{"formula": "Y2Pt3Pd3", "sg": "Pmmm", "xc": "vdW-DF2", "DOS near E_F (about ±0.4 eV) [states/eV per atom]": 0.640}
{"formula": "monoclinic ordered Si0.5Ge0.5", "sg": "C2/m", "xc": "PBEsol", "shortest distance between non-H atoms [angstrom]": 2.347}